Computed values

With r²SCAN+rVV10 + harmonic transition-state theory, we obtain for an O DB with two Al back bonds near the amorphous Al2O3/monolayer MoS2 interface (1.6 Å into the amorphous Al2O3 from interface 1, total charge 0, reaction: O-H + H′2 → O-H′ + HH′) (remark: one path at one site in one model; an end point may not be fully relaxed; more than one step, with one saddle converged; only H's modes are counted; no tunnelling; not checked against measurements) a ratio of reverse rate constants for H and D, k_r(H)/k_r(D), at 125 °C of 3.6 and a ratio of reverse rate constants for H and D, k_r(H)/k_r(D), at 400 °C of 2.4.

With r²SCAN + harmonic transition-state theory, we obtain for a Si dangling bond (backed by two Si and one Ge, a model of the Pb1 centre) near the interface of SiO2 on Si0.75Ge0.25(001) coherently strained to Si (1.0 Å into the Si0.75Ge0.25 from interface 1, total charge -1, reaction: Si-H → bare Si + H in a nearby bond) (remark: one path at one site in one model; the products have a lower arrangement; only H's modes are counted; no tunnelling; the same calculation in HSE06 missed its lab check) a ratio of reverse rate constants for H and D, k_r(H)/k_r(D), at 125 °C of 1.9 and a ratio of reverse rate constants for H and D, k_r(H)/k_r(D), at 400 °C of 1.6.

Calculations on a near-interface Ge dangling bond with two Si and one Ge back-bonds at SiO2 on strain-relaxed Si0.5Ge0.5(001) (1.4 Å into the Si0.5Ge0.5 from interface 1, total charge +1, reaction: Ge-H → bare Ge + H in a nearby bond) with r²SCAN + harmonic transition-state theory (remark: one path at one site in one model; only H's modes are counted; no tunnelling; the same calculation in HSE06 missed its lab check) yield a ratio of reverse rate constants for H and D, k_r(H)/k_r(D), at 125 °C of 1.7 and a ratio of reverse rate constants for H and D, k_r(H)/k_r(D), at 400 °C of 1.5.

Calculations on a near-interface Si dangling bond backed by three O, SiO2 on Si(110) (4.3 Å into the amorphous SiO2 from interface 2, total charge 0, reaction: Si• + NH3 → Si-NH2 + H) with r²SCAN + harmonic transition-state theory (remark: one path at one site in one model; the bonds that change differ from those named; only H's modes are counted; no tunnelling; not checked against measurements) yield a ratio of reverse rate constants for H and D, k_r(H)/k_r(D), at 125 °C of 1.2 and a ratio of reverse rate constants for H and D, k_r(H)/k_r(D), at 400 °C of 1.3.

Calculations on V_O near the a-Al2O3/a-SiO2 interface (6.1 Å into the amorphous SiO2 from interface 1, total charge 0, reaction: among the atoms of Si-Si + a free H atom, a step that forms Si-H) with r²SCAN + harmonic transition-state theory (remark: one path at one site in one model; a more direct path may be much lower; may include a change elsewhere in the stack; only H's modes are counted; no tunnelling; not checked against measurements) yield a ratio of reverse rate constants for H and D, k_r(H)/k_r(D), at 125 °C of 4.4 and a ratio of reverse rate constants for H and D, k_r(H)/k_r(D), at 400 °C of 2.3.

With r²SCAN + harmonic transition-state theory, we obtain for an O vacancy near the interface of Si4O5N2 on Si(001) (1.3 Å into the Si from interface 2, total charge +1, reaction: Si-H-Si → Si-Si + H on a nearby anion) (remark: one path at one site in one model; the products have a lower arrangement; only H's modes are counted; no tunnelling; not checked against measurements) a ratio of reverse rate constants for H and D, k_r(H)/k_r(D), at 125 °C of 3.1 and a ratio of reverse rate constants for H and D, k_r(H)/k_r(D), at 400 °C of 2.0.